Simulation summary

| crystal | symmetry | case | functional | remark | result |
|---|---|---|---|---|---|
| BaIn$_2$MgPd$_2$ | P-3m1 | - | GGA-PBEsol | - | lowest optical-branch frequency at the BZ center (negative for an imaginary mode) 51.33 cm-1 |
| Mg$_3$O$_4$Sn | P-4m2 | - | HSEsol+SOC | - | mean atomic volume 13 Å³/atom |
| Ta6VCr2Co3 | Immm | - | MACE-MPA-0 (machine-learned potential) | - | mean atomic volume 15 Å³/atom |
| Mo2S3Se | Pm | - | r²SCAN+rVV10 | - | lowest optical-branch frequency at the BZ center (negative for an imaginary mode) 132.9 cm-1 |
| Ca4ZnHg3As4 | P1 | - | r²SCAN | - | electron band mass 0.23 m_e |
| BaCu2S2 | I41/amd | -3% biaxial strain in the (001) plane, other dimensions held | GGA-PBEsol | without LO-TO splitting | highest-frequency Γ mode without LO–TO splitting 412 cm-1 |
| N$_2$SnSr | I-42d | - | SOGGA | without LO-TO splitting | highest-frequency Γ mode without LO–TO splitting 658 cm-1 |
| AlCa$_4$Ga$_2$ | R-3m | - | GGA-PBEsol | - | heat of formation -0.3 eV per atom |
| K$_3$TaTe$_4$ | I-43m | - | r²SCAN | - | electron band mass 0.82 m_e |
| Mg$_2$O$_4$V | C2/m | - | PBEsol+SOC | - | maximum site-projected spin moment 0.982 Bohr magnetons; max. abs. orbital moment on a single atom 0.047 Bohr magnetons |
| Sr$_2$MgWO$_6$ (strontium magnesium tungstate) | P-1 | - | GGA-PBEsol | - | mean atomic volume 12 Å³/atom |
| GeMoSiTi | Pmm2 | - | r²SCAN | - | heat of formation -0.3 eV per atom |